DFT results

formula, symmetry, case, theory, remark, result
amorphous phase of MgSiO3, -, "one Kr atom, lowest-energy solute site in one amorphous cell, centred 2.3 Å from the nearest atom of the solute-free host, minimum solute–host separation r(Kr–O) = 2.71 Å", rev-vdW-DF2 on r2SCAN+rVV10 geometries, not checked against measurements; a learned potential made the glass, "solution energy (from the free gas, negative if bound) 1.28 eV"
excess Ni atom in non-crystalline GeSe, -, "charge q = +1, EF − E_VBM = Eg/2, mean of the per-cell minimum-energy sites", PBEsol on r2SCAN geometries, not checked against measurements; a learned potential made the glass; charge or spin leaves the guest in some cells, solution energy (against bulk Ni) -0.40 eV; solution energy (against a free Ni atom) -5.86 eV
hexagonal vanadium disilicide, "P6222, No. 180", "phosphorus trapped by the silicon vacancy, P adjacent to 5 V and 9 Si, including the cost of creating the vacancy, PH3 as P source with H2 as by-product, elemental reservoir for the removed Si", RPBE on rescaled r2SCAN geometries, not checked against measurements, solution energy (without zero-point energy) 0.13 eV; solution energy (with zero-point energy from r2SCAN) -0.05 eV
orthorhombic zirconium disilicide, "Cmcm, No. 63", "Mo on the Si site (Mo_{Si}), most stable of the symmetry-inequivalent sites", optB86b-vdW on r2SCAN geometries, not checked against measurements, solution energy (against bulk Mo and bulk Si) 1.91 eV
Ti2N, P42/mnm, "interstitial Cl, most stable site, Cl takes a site of N and pushes that atom out, Cl next to 6 Ti, host N displaced off the lattice sites, Cl taken from HCl with release of H2", DFT (r2SCAN), "not checked against measurements; the lowest interstitial has a host atom off its site, which may take a high barrier to reach; in the undisturbed crystal it would dissolve less, bind to vacancies more strongly and perhaps move faster", solution energy (without zero-point energy) 2.54 eV; solution energy (with zero-point energy) 2.56 eV
hexagonal titanium carbosilicide, "P63/mmc, No. 194", Li in an interstitial position (Li_{i}), RPBE on r2SCAN geometries, not checked against measurements, solution energy (against bulk Li) 1.28 eV
hexagonal tantalum disilicide, "P6222, No. 180", "B in an interstitial position (B_{i}), B incorporated from B2H6 with loss of H2, at its preferred site coordinated to 4 Si and 4 Ta", PBEsol on rescaled r2SCAN geometries, not checked against measurements, solution energy (without zero-point energy) 1.63 eV; solution energy (with zero-point energy from r2SCAN) 1.31 eV
TiSi2, Fddd, "Ir on Ti's site, rich limits set by the pure elements or spontaneous vacancies, ignoring other compounds", optB86b-vdW on r2SCAN geometries, not checked against measurements, "solution energy (Ti-rich, Ir from bulk Ir) 0.75 eV; solution energy (Si-rich, Ir from bulk Ir) -0.90 eV"
hexagonal niobium(III) nitride, "P-6m2, No. 187", "Os on the N site (Os_{N}), chemical potentials bounded by the elemental phases or spontaneous vacancy formation, competing compounds not considered", PBEsol on r2SCAN geometries, not checked against measurements; may not be converged with the cell's size, "solution energy (Nb-rich, Os from bulk Os) 8.47 eV; solution energy (N-rich, Os from bulk Os) 11.13 eV"
WN, Pm-3m, "Ge on N's site, rich limits set by the pure elements or spontaneous vacancies, ignoring other compounds", PBEsol on r2SCAN geometries, not checked against measurements, "solution energy (W-rich, Ge from bulk Ge) 3.65 eV; solution energy (N-rich, Ge from bulk Ge) 4.74 eV"
cubic platinum dialuminide, "Fm-3m, No. 225", "Ag on the Pt site (Ag_{Pt}), chemical potentials bounded by the elemental phases or spontaneous vacancy formation, competing compounds not considered", DFT (r2SCAN), not checked against measurements, "solution energy (Pt-rich, Ag from bulk Ag) 2.79 eV; solution energy (Al-rich, Ag from bulk Ag) -0.11 eV"
cubic trimolybdenum silicide, "Pm-3n, No. 223", Sn on the Mo site (Sn_{Mo}), PBEsol on r2SCAN geometries, not checked against measurements, solution energy (against bulk Sn and bulk Mo) 3.23 eV
amorphous phase of As2Se3, -, "one CO molecule, lowest-energy solute site in one amorphous cell, centred 3.2 Å from the nearest atom of the solute-free host, minimum solute–host separation r(O–As) = 3.23 Å", r2SCAN+rVV10, not checked against measurements; a learned potential made the glass, "solution energy (from the free gas, negative if bound) -0.26 eV; zero-point correction to the solution energy 0.02 eV"
ScAl, Pm-3m, "interstitial S, most stable site, S next to 2 Al and 4 Sc, S taken from H2S with release of H2", DFT (r2SCAN), not checked against measurements, solution energy (without zero-point energy) -0.24 eV; solution energy (with zero-point energy) -0.31 eV
cubic cobalt monoaluminide, "Pm-3m, No. 221", "phosphorus trapped by the cobalt vacancy, P neighboring 8 Al and 6 Co, vacancy creation included, reference states: P2(g) for added P, elemental cobalt for removed Co", DFT (r2SCAN), "not checked against measurements; run without spin, though r2SCAN would give the crystal moments", solution energy (without zero-point energy) 1.75 eV; solution energy (with zero-point energy) 1.78 eV
excess Nb atom in non-crystalline Si3N4, -, "charge q = +3, EF − E_VBM = Eg/2, mean of the per-cell minimum-energy sites", DFT (r2SCAN), not checked against measurements; a learned potential made the glass; the guest binds to a flaw of the glass in some cells, solution energy (against bulk Nb) 3.17 eV; solution energy (against a free Nb atom) -3.25 eV
trigonal divanadium nitride, "P-31m, No. 162", Ti on the vanadium site (Ti_{V}), PBEsol on r2SCAN geometries, not checked against measurements, solution energy (against bulk Ti and bulk V) -0.54 eV
orthorhombic dinickel silicide, "Pnma, No. 62", "Na on the Si site (Na_{Si}), chemical potentials bounded by the elemental phases or spontaneous vacancy formation, competing compounds not considered", PBEsol on r2SCAN geometries, not checked against measurements, "solution energy (Ni-rich, Na from bulk Na) 1.51 eV; solution energy (Si-rich, Na from bulk Na) 3.38 eV"
MoSi2, I4/mmm, "P trapped at a vacancy of Si, P next to 5 Mo and 9 Si, including the vacancy's formation, P taken from PH3 with release of H2, removed Si referred to the pure element", PBEsol on rescaled r2SCAN geometries, not checked against measurements; vacancy energies converge slowly with the cell's size in this crystal, solution energy (without zero-point energy) 0.15 eV; solution energy (with zero-point energy from r2SCAN) -0.03 eV
"a-SiOₓ (x = 1.5, Si44O66 model)", -, "one NH3 molecule, lowest-energy solute site in one amorphous cell, centred 2.84 Å from the nearest atom of the solute-free host, minimum solute–host separation r(H–O) = 2.22 Å", PBE0-D3(BJ) on r2SCAN+rVV10 geometries, not checked against measurements; the glass is a bond-switching model, "solution energy (from the free gas, negative if bound) -0.63 eV"
interstitial In in a-SiCN:H with 21 at.% H, -, "charge q = +1, EF − E_VBM = Eg/2, mean of the per-cell minimum-energy sites", r2SCAN+rVV10 on r2SCAN geometries, not checked against measurements; the glass is a bond-switching model; the guest binds to a flaw of the glass in some cells; the glass settled further in some cells, solution energy (against bulk In) 0.97 eV; solution energy (against a free In atom) -1.67 eV
NbSi2, P6222, "O trapped at a vacancy of Si, O next to 1 Si, including the vacancy's formation, O taken from H2O with release of H2, removed Si referred to the pure element", r2SCAN+rVV10 on rescaled r2SCAN geometries, not checked against measurements, solution energy (without zero-point energy) 2.86 eV; solution energy (with zero-point energy from r2SCAN) 2.63 eV
hexagonal pentatitanium trisilicide, "P63/mcm, No. 193", "La on the Ti site (La_{Ti}), most stable of the symmetry-inequivalent sites", optB86b-vdW on r2SCAN geometries, not checked against measurements, solution energy (against bulk La and bulk Ti) 2.20 eV
AuAl2, Fm-3m, Ti on Au's site, PBEsol on r2SCAN geometries, not checked against measurements, solution energy (against bulk Ti and bulk Au) 3.60 eV